DFT results

According to PBE, MoRu₂Al in Fm3̄m, no. 225 has a volume of 14 Å³/atom.
At the PET-OMat-S (machine-learned potential) level, HfMoCN in P3m1 (-1% biaxial strain in the (0001) plane) shows a volume of 11 Å³/atom.